Simulation summary

compound  space group  case  theory  remark  E_form [eV atom⁻¹]
YZn2Ga2  I4/mmm  -  WC  doubtful: it includes the strain energy of another functional's geometry  -0.41
Al3As2In3P4  P3m1  -  LDA  doubtful: it includes the strain energy of another functional's geometry  -0.34
W5Cu  C2/m  -  PBEsol  -  0.39
AgAu2CaIn3Y2  Cm  -  PBEsol  -  -0.69
Ru3V2  I4/mmm  -  LDA  doubtful: it includes the strain energy of another functional's geometry  -0.13
LiPtTaZn  F-43m  -  RPA@r2SCAN  -  -0.46
AgCoCu2  Pmm2  -  PBEsol  -  0.22
TiIrGe  P-6m2  -  HSE06  -  -0.82
Ti5Ga6  Cmmm  -  PBEsol  -  -0.46
As2CuMnY  I-4m2  -  RPA@PBEsol  not the ground state; doubtful: it includes the strain energy of another functional's geometry  -0.63
GaRu3  Fm-3m  -  BEEF-vdW  -  0.08
C3Mo4Ta2  C2/m  C2/m ordered phase, 50% dissimilar pairs  r2SCAN  -  -0.32
AsCl2F  Cm  -  HSE06+D3(BJ)  doubtful: it includes the strain energy of another functional's geometry  -1.21
Ge2Mg2O7Zn  P-42_1m  -  r2SCAN  -  -2.02
CoRh  P4/nmm  -  HSE06  doubtful: it includes the strain energy of another functional's geometry  -0.07
AgCr4Se8Zn  F-43m  -  PBEsol  -  -0.46